| crystal | case | theory | remark | energy barrier for polarization reversal [meV per formula unit] |
|---|---|---|---|---|
| vacancy-compensated Al-doped Pca2₁ HfO$_2$, Al on 6.25% of cation sites and vacancies on 1.56% of O sites | (001)-oriented film at 0% epitaxial strain, biaxial, one Hf$_{30}$Al$_2$O$_{63}$ special quasirandom structure, uniform switching in which polar layers become spacers and vice versa | HSE06 on r2SCAN+rVV10 geometries | not checked against measurements | 42.6 |
| Zn and Si co-doped wurtzite GaN (4.17% and 4.17% of cation sites, respectively) | stress-free, one Ga$_{44}$Zn$_2$Si$_2$N$_{48}$ SQS, most favourable unconstrained ferroelectric reversal path identified in a cell of 48 f.u. | DFT (r2SCAN) | not checked against measurements | 114.7 |